Calculated properties

Within PBEsol with spin-orbit coupling, AgBaAs [P6_3/mmc] is found to have a signed inversion gap at the PBEsol level (positive if normal, negative if inverted) of -0.21 eV.